Simulation summary

When Cd replacing Mg (Cd_Mg) in Al2LaMgPt2 (P-3m1, No. 164) (on 1 of 6 sublattice sites) is calculated with PBEsol, the density of electronic states g(E) within roughly 0.4 eV on either side of the Fermi level is 0.565 states/eV per atom.

We ran mBEEF on Fe3Ni13 (P-6m2) and found that its density of electronic states g(E) within roughly 0.4 eV on either side of the Fermi level is 0.656 states/eV per atom, its electron spin polarization in an energy window around EF is -56.33 % and its maximum site-projected spin moment is 3.115 μ_B.

We ran HISS on Pd substituting for Cu in NbIrCu4 (F-43m) (1 in 16) and found that its density of electronic states g(E) within roughly 0.4 eV on either side of the Fermi level is 0.271 states/eV per atom.

We ran r²SCAN on Sb replacing Cr (Sb_Cr) in AlB2-type chromium diboride (on 1 of 8 sublattice sites) and found that its density of electronic states g(E) within roughly 0.4 eV on either side of the Fermi level is 0.337 states/eV per atom, its electron spin polarization in an energy window around EF is 48.67 %, its total spin magnetic moment of the cell is 15.78 μ_B and its maximum site-projected spin moment is 2.570 μ_B.

When NpSbTe (P4/nmm, No. 129) is calculated with LDA, the density of electronic states g(E) within roughly 0.4 eV on either side of the Fermi level is 2.423 states/eV per atom, the electron spin polarization in an energy window around EF is 89.59 % and the maximum site-projected spin moment is 3.569 μ_B.

When AlCu4GaScTi (P4/mmm, No. 123) is calculated with LDA, the density of electronic states g(E) within roughly 0.4 eV on either side of the Fermi level is 0.319 states/eV per atom.

When CGaZr3 (Cmcm, No. 63) is calculated with TM, the density of electronic states g(E) within roughly 0.4 eV on either side of the Fermi level is 0.667 states/eV per atom.

We ran PBEsol on neutral C in an interstitial position (C_i) in Mn6N (C2/m, No. 12) (simulation box of 28 atoms) and found that its density of electronic states g(E) within roughly 0.4 eV on either side of the Fermi level is 1.140 states/eV per atom.

We ran LDA on a neutral Ba-site vacancy (V_Ba) (next to 3 Br, 1 Pd and 2 Pt) in Ba4Br2PdPt (P2/m, No. 10) (simulation box of 32 atoms) and found that its density of electronic states g(E) within roughly 0.4 eV on either side of the Fermi level is 0.492 states/eV per atom.

When a neutral Co-site vacancy (V_Co) (site 2 of 4) in Co8TaTi3 (R3m, No. 160) (simulation box of 36 atoms) is calculated with PBEsol, the density of electronic states g(E) within roughly 0.4 eV on either side of the Fermi level is 1.352 states/eV per atom, the total spin magnetic moment of the cell is 0.000 μ_B and the maximum site-projected spin moment is 0.000 μ_B.

When Mo replacing Ta (Mo_Ta) in CHf2N3Ta2 (P-3m1, No. 164) (on 1 of 8 sublattice sites) is calculated with HSE06, the density of electronic states g(E) within roughly 0.4 eV on either side of the Fermi level is 0.236 states/eV per atom.

We ran r2SCAN+rVV10 on hcp cobalt and found that its density of electronic states g(E) within roughly 0.4 eV on either side of the Fermi level is 0.817 states/eV per atom, its electron spin polarization in an energy window around EF is -66.98 % and its maximum site-projected spin moment is 1.788 μ_B. Measurements on it find an ordered moment of 1.72 μB (for Co, 0 K, neutron diffraction).

When Ba4Pd3 (I-43d, No. 220) is calculated with HISS, the density of electronic states g(E) within roughly 0.4 eV on either side of the Fermi level is 0.485 states/eV per atom.

When Co7Mn (Fm-3m, No. 225) is calculated with LDA, the density of electronic states g(E) within roughly 0.4 eV on either side of the Fermi level is 1.593 states/eV per atom, the electron spin polarization in an energy window around EF is -16.93 % and the maximum site-projected spin moment is 2.036 μ_B.

When a neutral Ru-site vacancy (v_Ru) in RuV7 (Im-3m, No. 229) (simulation box of 32 atoms) is calculated with SCAN, the density of electronic states g(E) within roughly 0.4 eV on either side of the Fermi level is 1.300 states/eV per atom.

When Bi replacing Ru (Bi_Ru) in 4H-barium ruthenate (on 1 of 8 sublattice sites) is calculated with PBEsol, the density of electronic states g(E) within roughly 0.4 eV on either side of the Fermi level is 0.605 states/eV per atom.

We ran PBEsol on As2CsRu2 (I4/mmm, No. 139) and found that its density of electronic states g(E) within roughly 0.4 eV on either side of the Fermi level is 0.730 states/eV per atom, its Voigt–Reuss–Hill shear modulus is 22.80 GPa, its Hill-averaged Young's modulus is 58.09 GPa, its elastic stiffness c11 is 65.82 GPa, its elastic stiffness c12 is 32.91 GPa and its elastic stiffness c13 is 34.98 GPa.

When La replacing Y (La_Y) in AuIn3Ni2Y3 (P31m, No. 157) (on 1 of 9 sublattice sites) is calculated with SOGGA, the density of electronic states g(E) within roughly 0.4 eV on either side of the Fermi level is 0.613 states/eV per atom.

When Ge3Si5Sn8 (Pm, No. 6) is calculated with vdW-DF2, the density of electronic states g(E) within roughly 0.4 eV on either side of the Fermi level is 0.107 states/eV per atom.

When B2La3Pt9Zn (P-3m1, No. 164) is calculated with HSE12s, the density of electronic states g(E) within roughly 0.4 eV on either side of the Fermi level is 0.171 states/eV per atom.

When neutral antisite Mg on the Zn sublattice (Mg_Zn) (8-fold site) in BaMg6Zn4 (P-6m2, No. 187) (simulation box of 33 atoms) is calculated with r²SCAN, the density of electronic states g(E) within roughly 0.4 eV on either side of the Fermi level is 0.388 states/eV per atom.

We ran r2SCAN+SOC on Si replacing Ga (Si_Ga) (next to 6 Co and 2 Fe) in Co5FeGa6 (C2/m, No. 12) (on 1 of 12 sublattice sites) and found that its density of electronic states g(E) within roughly 0.4 eV on either side of the Fermi level is 0.471 states/eV per atom.

When neutral antisite C on the N sublattice (C_N) (next to 2 Nb and 4 Ti) in CN3Nb2Ti2 (P4/mmm, No. 123) (simulation box of 32 atoms) is calculated with r²SCAN, the density of electronic states g(E) within roughly 0.4 eV on either side of the Fermi level is 0.401 states/eV per atom.

We ran LDA on P substituting for Te (5-fold site) in TaCoTe2 (P21/c) (1 in 16) and found that its density of electronic states g(E) within roughly 0.4 eV on either side of the Fermi level is 0.740 states/eV per atom.